First-principles data

According to r²SCAN molecular dynamics, the recoil ejection of Hf from the surface of a-HfO2 carrying 6.7 OH nm⁻², 1.7 nm⁻² of which were then replaced by Cl (kick along the outward normal to the Hf atom, which has 6 Hf-O and 1 Hf-Cl bonds to the surface and lies 3.57 Å below the highest atom, 1.19 nm² cell at 0 K, one trajectory after a recoil of 12.68 eV, the departing fragment being the kicked atoms with any ligands that hung on them, less any that have broken away) (remark: may be off, as the trajectory didn't conserve energy well; a learned potential made the glass) has a kinetic energy of the departing fragment along the normal (at 293.36 fs) of 0.86 eV, a kinetic energy of the departing fragment along the normal (at 351.57 fs) of 0.61 eV, a kinetic energy of the departing fragment along the normal (at 439.08 fs) of 0.16 eV, a kinetic energy of the departing fragment along the normal (at 550.73 fs) of 0.60 eV and a kinetic energy of the departing fragment along the normal (at 613.55 fs) of 0.62 eV.